Calculated properties

Ta→Al substitution (Ta in place of Al) at the Σ3 (112)[1-10] symmetric tilt GB in CsCl-structure RuAl, substitutional at the most compressed Al site, one solute per 0.87 nm² / r2SCAN (remark: not checked against measurements; the host has moments that may be an artifact) / segregation energy from a substitutional site in bulk RuAl (negative if bound): 0.10 eV
S substituting for Ru at the coincidence interface of RuAl(110) with Si-terminated 3C-SiC(111), substituting on the most compressed Ru site, one solute atom per 1.64 nm², matched at 13:20 surface cells, rotated by 16.1°, SiC strained by 0.8% and -1.3% / r2SCAN (remark: not checked against measurements; an idealized interface, with no sites tried inside the SiC; the host has moments that may be an artifact) / segregation energy from a substitutional site in bulk RuAl (negative if bound): -0.05 eV
Ti substituting for Al at the metastable form of the coincidence interface of RuAl(110) with O-terminated α-quartz SiO2(0001), one solute atom per 1.26 nm², matched at 10:6 surface cells, rotated by 0°, SiO2 strained by 1.1% and -1% / RPBE (remark: not checked against measurements; an idealized interface, with no sites tried inside the SiO2; the partner has distorted; the clean interface may be only metastable; the host has moments that may be an artifact; the interface was relaxed in a higher electronic state) / segregation energy from a substitutional site in bulk RuAl (negative if bound) (most stable site): 0.01 eV
P occupying Ru sites at the coincidence-lattice interface of RuAl(110) against Ti-terminated TiN(111), Γ = 1/1.64 atoms/nm², 13:21 interface supercell, twisted by 11.3°, TiN lattice strained 1.7% and -1.2% / RPBE (remark: not checked against measurements; an idealized interface, with no sites tried inside the TiN; a lower, rearranged form isn't counted) / segregation energy from a substitutional site in bulk RuAl (negative if bound) (most stable site): -0.77 eV
Si substituting for Ru at the coincidence interface of RuAl(110) with Ta-terminated WC-type TaN(0001), substituting on the most compressed Ru site, one solute atom per 1.51 nm², matched at 6:10 surface cells, rotated by 24.7°, TaN strained by 1.6% and -0.5% / r2SCAN (remark: not checked against measurements; an idealized interface, with no sites tried inside the TaN; a lower, rearranged form isn't counted) / segregation energy from a substitutional site in bulk RuAl (negative if bound): 0.49 eV